Within PBEsol ΔSCF on r²SCAN geometries, a Si atom (bonded to 3 O at 1.61 to 1.67 Å and 1 Si at 2.51 Å; 1.2 Å from the defect's centre; 3.5 Å into the amorphous SiO2 from the electrode's outer plane) at an O vacancy (3.8 Å into the amorphous SiO2 from the electrode's outer plane) in a stack of amorphous SiO2 sandwiched between Ru(0001) electrodes with 1.1 additional O atoms/nm² (remark: atoms' shifts narrowly missed their lab check; one small model of the interface; the frozen core made Si's shifts 12% too large in test molecules) is found to have a Si 2p BE shift vs. the same atom without the defect of -0.79 eV, an initial-state Si 2p binding energy shift relative to the same atom in the defect-free structure of -0.36 eV and a core-hole screening contribution to the Si 2p shift with respect to the same atom in the absence of the defect of -0.43 eV.
Within HSE06 ΔSCF, a Si atom (bonded to 3 Si at 2.35 to 2.54 Å; 2.1 Å from the defect's centre; 6.2 Å into the Si0.75Ge0.25 from the interface) at a Ge vacancy (charge 0; 7.7 Å into the Si0.75Ge0.25 from the interface) in a stack of SiO2 on strained Si0.75Ge0.25(001) lattice-matched in plane to Si (remark: atoms' shifts narrowly missed their lab check; one small model of the interface; the alloy is an ordered stand-in; the frozen core made Si's shifts 12% too large in test molecules) is found to have an EB(Si 2p) − ⟨EB⟩(Si 2p inside defect-free Si0.75Ge0.25) of 0.01 eV.
Within r²SCAN ΔSCF on HSE06 geometries, a Si atom (bonded to 4 O at 1.59 to 1.65 Å; 1.7 Å from the defect's centre; 0.3 Å into the amorphous SiO2 from the interface) at an O vacancy (charge +2; 1.9 Å into the amorphous SiO2 from the interface) in a stack of o-phase Hf0.5Zr0.5O2(100) on an amorphous SiO2 layer (remark: atoms' shifts narrowly missed their lab check; one small model of the interface; the alloy is an ordered stand-in; includes a wider rearrangement of the stack; atoms move off their sites; the defect has rebonded away from its first site; the frozen core made Si's shifts 12% too large in test molecules) is found to have a core-level shift (CLS) of Si 2p from its mean binding energy inside the pristine (defect-free) amorphous SiO2 of -0.50 eV.
A Si atom (bonded to 1 H at 1.74 Å and 4 C at 1.89 to 1.95 Å; bonded to the added H; 4.7 Å into the 4H-SiC from the interface) at interstitial H (charge -1; 5.5 Å into the 4H-SiC from the interface) in a stack of SiO2 on (1-100)-oriented SiC (4H polytype) was studied in PBEsol ΔSCF on HSE06 geometries (remark: atoms' shifts narrowly missed their lab check; one small model of the interface; the frozen core made Si's shifts 12% too large in test molecules), where its shift in the silicon 2p core-electron binding energy from its mean inside the pristine 4H-SiC equals -0.63 eV, its initial-state term of the Si 2p XPS chemical shift, measured from the mean peak position within the 4H-SiC of the defect-free model equals -0.59 eV and its core-hole screening component of the silicon 2p XPS shift from the mean peak position inside the 4H-SiC without the defect equals -0.04 eV.
Within HSE06 ΔSCF on r²SCAN geometries, the Li–Pt complex (Li_i–Pt_Si) in diamond cubic silicon (space group Fd-3m, no. 227) (charge +1, atom: Si with 1 Pt at 2.36 Å, 3 Si at 2.38 Å and 1 Li at 2.68 Å, 2.4 Å from the defect) (remark: such values missed their lab check; the ground state's spin is unsure; one k-point can split like atoms by about 0.3 eV; the frozen core may make Si's shifts 10 to 20% too large) is found to have a ΔBE(Si 2p) vs. defect-free bulk of 0.56 eV.
Within HSE06 ΔSCF, a Si atom (bonded to 1 O at 1.81 Å and 2 Si at 2.33 Å; 0.0 Å from the defect's centre; 0.6 Å into the Si from the interface) at a Si dangling bond (backed by two Si and one O) (charge -1; 0.6 Å into the Si from the interface) in a stack of Al2O3 on Si(001) (remark: atoms' shifts narrowly missed their lab check; one small model of the interface; the frozen core made Si's shifts 12% too large in test molecules) is found to have a Si 2p BE shift vs. the same atom without the defect of -0.98 eV.
A Si atom (bonded to 4 O at 1.60 to 1.63 Å; bonded to the added O; 3.1 Å into the amorphous SiO2 from the interface) at a Si dangling bond (backed by three O) with added OH (charge 0; 2.6 Å into the amorphous SiO2 from the interface) in a stack of SiO2 on Si(001) was studied in r²SCAN ΔSCF on HSE06 geometries (remark: atoms' shifts narrowly missed their lab check; one small model of the interface; the frozen core made Si's shifts 12% too large in test molecules; includes this model's interface dipole), where its Si 2p binding energy minus its mean over interior atoms of the silicon without the defect equals 3.95 eV.
An Ag substitutional on Si (Ag_Si) in 4H-silicon carbide (space group P63mc, no. 186) (4H polytype, charge -3, on the Si site with 4 C at 1.88 to 1.89 Å, atom: Si with 4 C at 1.79 to 1.91 Å, 3.2 Å from the defect) was studied in r²SCAN ΔSCF (remark: such values missed their lab check; the frozen core may make Si's shifts 10 to 20% too large), where its ΔEB(Si 2p) relative to the same site in the perfect lattice equals -1.45 eV, its Si 2p XPS chemical shift vs. the mean of all silicon sites in the defect-free crystal equals -1.43 eV, its initial-state contribution to the Si 2p core-level shift relative to the same site in the perfect crystal equals -1.42 eV and its screening contribution to the Si 2p binding-energy shift with respect to the corresponding site in the pristine crystal equals -0.03 eV.